{"formula": "amorphous In-Ga-O with In:Ga = 1:5", "case": "O atom (bonded to 3 Ga at 1.83 to 1.94 Å), quenched structure 6, no defects", "xc": "r2SCAN", "remark": "such values missed their lab check; a learned potential made the glass", "¹⁷O quadrupole coupling constant (C_Q) [MHz]": 5.64, "EFG tensor asymmetry": 0.17}